Formula; Symmetry; Method; Result; measured
LiAg₃O₂; Ibam; an optimally tuned hybrid (PBE-based, with a spin-orbit correction); theoretical excess of the least direct gap over the band gap, by the optimally tuned hybrid 0.00 eV; -
MgCdTe2; P-4m2; G0W0@r2SCAN; theoretical band gap by G0W0 2.85 eV; -
SrAuIn; Pnma; r²SCAN; "density 8.41 g/cm³; energy above competing phases -30 meV/atom; cohesive energy 3.28 eV/atom; states at Fermi level 0.40 per eV per atom"; -
ZrI4; P2/c; r2SCAN+rVV10; "density 4.85 g/cm³; energy above competing phases -124 meV/atom; cohesive energy 3.39 eV/atom"; "ZrI4 (phase not stated): cohesive energy 3.13 eV per atom (heats of formation); ZrI4 (α, orthorhombic): density 4.85 g/cm³"